First-principles data

Ti3TaGe2C2 in P3m1, No. 156
functional: r²SCAN
magnetic moment per atom: 0.00 μ_B/atom

Ba4ZnO in Cmcm, No. 63
functional: r²SCAN
volumetric mass density: 3.89 g/cc
formation energy ΔEcp relative to the most competing phases: 53 meV atom⁻¹
cohesive energy (E_coh): 3.03 eV per atom
density of states at the Fermi level: 0.57 per eV per atom

chalcopyrite CdSnP2, temperature: 300
functional: r2SCAN+rVV10
lattice thermal conductivity κL in the c direction at 300 K from the phonon BTE with the r2SCAN functional: 16.89 W/(m K)
expt.: thermal conductivity = 14 W/(m K) (chalcopyrite, 300 K)

ZnHfO3 in R-3c, No. 167
functional: TASK
computed difference between the minimum direct gap and the fundamental gap with the TASK functional: 0.02 eV

Cu3PSe2S2 in C2, No. 5, temperature: 300, mass of: P, mass: 74.9
functional: Boltzmann equation in r2SCAN, with P's mass set to 74.9
coherence fraction κC/(κP + κC) at 300 K from r2SCAN BTE calculations with one element's mass modified: 3.75 %
Γ_4ph/Γ_total of heat-carrying phonons at 300 K (r2SCAN, BTE, mass of one element changed): 12.1 %
phonon mean free path at 50% cumulative lattice thermal conductivity at 300 K (BTE, r2SCAN, one element's mass changed): 87.1 nm
BTE-calculated LTC along the a axis at 300 K using r2SCAN with one element assigned a different mass: 3.57 W/(m K)
phonon thermal conductivity along the b axis at T = 300 K from r²SCAN Boltzmann transport calculations with the mass of one atomic species modified: 2.87 W/(m K)
c-axis lattice thermal conductivity at 300 K from the Boltzmann transport equation in r2SCAN with the atomic mass of one element altered: 3.42 W/(m K)

BeCdSi2P4 in I-4, No. 82
functional: HSE
computed energy gap: 2.06 eV

Ba3Hf2O7 in I4/mmm, No. 139
functional: r2SCANh
V/N: 15.8 Å³ per atom

Fe4Ir in I4/m, No. 87
functional: r²SCAN
V/N: 12.4 Å³ per atom

TlAs3O8 in P-3, No. 147
functional: HSE
computed energy gap: 3.94 eV

La2UTc2 in C2/c, No. 15, (010) face
functional: r2SCAN+rVV10
specific surface energy: 1.24 J/m^2

K4CuTeO6 in P-1, No. 2
functional: r2SCAN+U
ω_max(Γ) without LO-TO splitting: 636 cm^-1
strength of the most intense infrared absorption line normalised to the summed strength of all lines: 15 %
IR intensity of the strongest mode: 763 km/mol per formula unit
volume-normalised total infrared band strength: 28.69 km/mol per Å³

BaRuSi in P4/nmm, No. 129
functional: r²SCAN
magnetic moment per atom: 0.00 μ_B/atom

Bi3AsTe6 in R3m, No. 160
functional: HSE
computed energy gap: 0.65 eV

Fe4AlGe in C2/m, No. 12
functional: r²SCAN
K0: 152 GPa

Sc6Mg2N in Fm-3m, (111) surface
functional: r²SCAN
specific surface energy: 1.28 J/m^2

InAsSe in C2/m, No. 12, temperature: 300, grain: 20
functional: r2SCAN+rVV10
lattice thermal conductivity κL in the c direction at 300 K from the phonon BTE with the r2SCAN functional: 1.12 W/(m K)

Er2CuSe in Cmcm, No. 63
functional: r²SCAN
elastic shear modulus: 40 GPa
elastic modulus (E): 104 GPa

CsBrO4 in I41/amd, No. 141
functional: r²SCAN
computed energy gap: 4.22 eV

stillwellite-type PrGeBO5 in P31
functional: r2SCAN+rVV10
remark: 4f levels left out
computed energy gap: 4.79 eV

A15 Mo3Ge in Pm-3n, No. 223
functional: r²SCAN
elastic shear modulus: 127 GPa
elastic modulus (E): 327 GPa

MgCN2 in R-3m, No. 166
functional: r²SCAN
largest principal value of the r2SCAN BTE lattice thermal conductivity tensor at 300 K: 28.91 W/(m K)

WMnB2 in Amm2, No. 38
functional: r2SCAN+DMFT at 600 K with a fixed double counting, paramagnetic, with an assumed rate for phonons
ρ_DMFT(600 K): 76 μΩ-cm
Seebeck coefficient S of the paramagnetic phase at T = 600 K from DMFT: 0.0 μV K⁻¹

Ti2NbBi in P42/mmc, No. 131, (201) face
functional: DFT-LDA
specific surface energy: 1.71 J/m^2

LaPrS3 in Pnma, No. 62
functional: r2SCAN+rVV10
largest principal value of the r2SCAN BTE lattice thermal conductivity tensor at 300 K: 4.20 W/(m K)